Simulation summary

We ran r2SCAN meta-GGA on AsB2Mo5 (I4/mcm) and found that its λ_dip (reflectance) is 400 nm and its dip reflectivity R_dip is 44 %.
We ran r2SCAN meta-GGA on AgIn3 (R-3m) and found that its λ_dip (reflectance) is 670 nm and its dip reflectivity R_dip is 81 %.
When La3CuAg2 (Cmmm) is calculated with r2SCAN meta-GGA, the λ_dip (reflectance) is 570 nm and the dip reflectivity R_dip is 50 %.
When Cu5Sc4Y (P4/mmm) is calculated with r2SCAN meta-GGA, the λ_dip (reflectance) is 450 nm and the dip reflectivity R_dip is 30 %.
We ran r²SCAN+rVV10 on AuSnTe3 (P-1) and found that its λ_dip (reflectance) is 700 nm and its dip reflectivity R_dip is 44 %.
We ran r²SCAN+rVV10 on BaPdBi (P-6m2) and found that its λ_dip (reflectance) is 430 nm and its dip reflectivity R_dip is 20 %.
When AlLaPdSi2 (I-4m2) is calculated with r2SCAN meta-GGA, the λ_dip (reflectance) is 570 nm and the dip reflectivity R_dip is 45 %.
We ran r2SCAN meta-GGA on NiSc2 (Pnma) and found that its λ_dip (reflectance) is 420 nm and its dip reflectivity R_dip is 43 %.
We ran r2SCAN meta-GGA on CaGe2Pd4Y (P-6m2) and found that its λ_dip (reflectance) is 480 nm and its dip reflectivity R_dip is 29 %.
We ran r2SCAN meta-GGA on AsP3Sc8Te4 (R-3m) and found that its λ_dip (reflectance) is 480 nm and its dip reflectivity R_dip is 31 %.
When Ni2YZn5 (Immm) is calculated with r2SCAN meta-GGA, the λ_dip (reflectance) is 510 nm and the dip reflectivity R_dip is 54 %.
We ran r2SCAN meta-GGA on GeRh6Sb3Sr (P-6m2) and found that its λ_dip (reflectance) is 610 nm and its dip reflectivity R_dip is 50 %.